First-principles data

PBEsol run on AlTaO₄ [C2/c], (0 1 0)-oriented surface, 5.0 Å slab finished: surface energy = 1.75 J/m²
PBEsol run on tetragonal PbTiO3 [P4mm] finished: static permittivity = 78.2 [expt.: static permittivity 200 (perovskite, approximate value)]
RPBE run on ordered Mg₀.₅Zn₀.₅O [P3m1], Zn-site Cu (Cu_Zn) (site 1 of 2), sublattice concentration 1/8 finished: net spin moment of the cell = 1 μB, largest spin moment on one atom = 0.564 μB
SevenNet-0+D3(BJ) (machine-learned potential) run on Pb3ZrTi2O9 [Pmm2], Cu substituting for Pb (site 2 of 2), 1 in 6 finished: substitution energy = 2.04 eV
HSE06@PBE run on ordered Hf₀.₅Zr₀.₅Br₄ [P2] finished: calculated band gap = 4.19 eV
r2SCAN+D3(BJ) run on In3GaSe3S [P3m1], Sb substituting for Se (site 2 of 3), 1 in 12 (remark: doubtful) finished: net spin moment of the cell = 0.345 μB, largest spin moment on one atom = 0.096 μB
PBE run on fcc Co, (1 1 0)-oriented surface, 5.0 Å slab finished: work function = 4.39 eV [expt.: Co (fcc, Fm-3m): work function 5 eV]
HSE06@PBE run on GeSi5 [P-1] finished: calculated widest gap near the Fermi level = 1.129 eV, calculated gap between filled and empty levels = 1.129 eV
r2SCAN run on γ-Y2Si2O7 [P21/c], (010) surface, 16.2 Å film finished: electron affinity = 1.91 eV
SevenNet-l3i5 (machine-learned potential) run on PtCuTeS [I4̄m2] finished: highest zone-centre vibration of the computed cell = 306.4 cm⁻¹
revPBE run on Li₃TlSe₃ [Pm3̄m] finished: volume = 26.2 Å³ per atom
PBE run on zinc-blende CuBr, (1 1 0)-oriented surface, 10.1 Å slab finished: calculated band gap = 1.03 eV [expt.: bulk CuBr (zinc blende, F-43m): band gap 3.05 eV (298 K)]
PBE run on rock-salt GaN [Fm-3m] finished: lattice constant a = 4.273 Å, density = 7.128 g/cm³, mean distance to the nearest neighbour = 2.137 Å, mean distance from Ga to its 6 nearest neighbours = 2.137 Å [expt.: GaN (P63mc): density 6.1 g/cm³ (298 K)]
rev-vdW-DF2 run on Sb₃AlGa₂P₂As₄ [Cm] finished: volume = 24.3 Å³ per atom
PET-OMat-S (machine-learned potential) run on RbKRe₄As₄ [C2/m] (remark: doubtful: it relaxed to a cell whose proportions differ from the given one's by over 8%; without LO-TO splitting) finished: top optical phonon = 293 cm⁻¹
PBEsol run on YLu₂ScO₆ [R3] finished: hole mass (harmonic mean over directions) = 1.210 m_e, highest zone-centre vibration of the computed cell = 622.7 cm⁻¹, energy of mixing from YSc3O6 and YLu3O6 in the R3 structure = 4.879 meV/atom, shear modulus (Hill average) = 73.84 GPa, Young's modulus (Hill average) = 186.9 GPa, elastic constant C11 = 282.8 GPa